a (100)-oriented GaMo₄Se₄Te₄ surface (F4̄3m, #216) (Te₂Se₂-terminated, with 2 Mo beneath) was studied in r2SCAN, where its surface energy equals 0.32 J/m2.
a (100)-oriented FeNi₂O₄ surface (Fd3̄m, #227) (terminated by a half layer of Fe, with Ni₂O₄ beneath) was studied in r2SCAN, where its surface energy equals 1.38 J/m2.
Within r2SCAN, a (100)-oriented zirconium dioxide surface (P4₂/nmc, #137) (ZrO₂-terminated, with ZrO₂ beneath) is found to have a surface energy of 1.44 J/m2. Experiment gives ZrO2 (tetragonal, P42/nmc) a mean surface energy of 0.9 J/m² (powder, nanostructure, surface enthalpy, nanocrystalline, area from XRD crystallite size, oxide melt solution calorimetry).
a (213̄2)-oriented Ca₂MgO₃ surface (P3̄m1, #164) (Ca₂MgO₃-terminated, with Ca₂MgO₃ beneath) was studied in r2SCAN, where its surface energy equals 1.21 J/m2.
Within r2SCAN, a (011̄2)-oriented BaCa₂Mg₉ surface (R3̄m, #166) (terminated by 3 Mg, with Ca beneath) is found to have a surface energy of 0.72 J/m2.
a (100)-oriented CaPdSn₂ surface (Cmcm, #63) (CaPdSn₂-terminated, with CaPdSn₂ beneath) was studied in r2SCAN, where its surface energy equals 0.86 J/m2.
a (110)-oriented Ag₃Sn surface (Fm3̄m, #225) (Ag₃Sn-terminated, with Ag₃Sn beneath) was studied in r2SCAN, where its surface energy equals 0.67 J/m2.
a (010)-oriented zinc titanium nitride surface (Pna2₁, #33) (ZnTiN₂-terminated, with ZnTiN₂, pattern: 1 of 2 that end so beneath) was studied in r2SCAN, where its surface energy equals 1.79 J/m2.
The (001) surface of Ba2B2O5 (P21/c) (ending in half a plane of O over BO, B, BaO2, Ba, O, O, Ba, BaO2, B, BO, 2 O and BO) was studied in r2SCAN, where its surface energy equals 0.46 J/m2.
a (100)-oriented Co₂In₅Zr₄ surface (P2/m, #10) (terminated by a half layer of In, with In and Zr beneath) was studied in r2SCAN, where its surface energy equals 1.18 J/m2.
a (210)-oriented CoFeP surface (Pnma, #62) (P-terminated, with Fe beneath) was studied in r2SCAN, where its surface energy equals 1.65 J/m2.
a (010)-oriented lithium hydrogen sulfate surface (P2₁/c, #14) (terminated by Li (out of LiO), with O (out of LiO) and O beneath) was studied in r2SCAN+rVV10, where its surface energy equals 0.39 J/m2.
a (110)-oriented V₄Zn₅ surface (I4/mmm, #139) (terminated by a half layer of Zn, with V₂Zn beneath) was studied in r2SCAN, where its surface energy equals 1.79 J/m2.
a (1̄21)-oriented Li₄O₅Te surface (P1̄, #2) (terminated by 0.5 O (out of Li4O5Te), with Li4TeO4.5 (out of Li4O5Te) and Li4O5Te beneath) was studied in r2SCAN, where its surface energy equals 0.89 J/m2.
a (100)-oriented CrKO₇V₂ surface (P2/c, #13) (terminated by a half layer of K, with O beneath) was studied in r2SCAN+U, where its surface energy equals 0.28 J/m2.
Within r2SCAN, the (20-1) surface of CrP2 (C2/m) (ending in P over P and Cr) is found to have a surface energy of 1.24 J/m2.
a (100)-oriented TeZr₂ surface (Pnma, #62) (Te-terminated, with Zr and Zr beneath) was studied in r2SCAN, where its surface energy equals 0.97 J/m2.
a (100)-oriented Ba₂Sb₂Sr surface (P2₁/c, #14) (Sr-terminated, with Sb beneath) was studied in r2SCAN+rVV10, where its surface energy equals 0.58 J/m2.
Within r2SCAN, a (001)-oriented CaMn₂P₂ surface (I4/mmm, #139) (terminated by a half layer of Ca, with P beneath) is found to have a surface energy of 0.64 J/m2.
Within r2SCAN, the (10-1) surface of Nb15MoO40F (C2) (ending in O over Nb (out of NbO), O, O (out of NbO), Nb (out of NbO), O, O (out of NbO), O, Nb (out of NbO), O, O (out of NbO), O and Nb) is found to have a surface energy of 0.88 J/m2.
The (110) facet of gersdorffite-P213 (nickel sulfarsenide) (S-terminated, with Ni₂AsS beneath) was studied in r2SCAN, where its surface energy equals 0.98 J/m2.
Within r2SCAN, a (100)-oriented Be₅Pd surface (F4̄3m, #216) (terminated by a half layer of Be, with 2 Be beneath) is found to have a surface energy of 2.51 J/m2.
Within r2SCAN, a (110)-oriented Ge₅Rh₃Y₂ surface (Ibam, #72) (terminated by a half layer of Rh, with Ge beneath) is found to have a surface energy of 1.45 J/m2.
a (010)-oriented O₇Sc₂V₂ surface (P1̄, #2) (O-terminated, with O, Sc, V, O and O beneath) was studied in r2SCAN+U, where its surface energy equals 0.98 J/m2.